Simulation summary

compound & system & method & intrinsic atomic orbital charge on Ti [e] & intrinsic atomic orbital charge on the phenolate ligand [e] & mean intrinsic atomic orbital charge per hydroxide ligand [e] & intrinsic atomic orbital charge on the oxo ligand [e] & intrinsic atomic orbital charge on the most positive H [e] \\
\hline
aqueous species TiO(C6H5O)(OH)3²⁻ & distorted square pyramidal, singlet, ligand bound by 1 phenolic O; ligand, in any protonation state: phenolate & ωB97M-V/SMD//B3LYP-D4 with no outer waters & 1.39 & -0.69 & -0.60 & -0.90 & 0.373 \\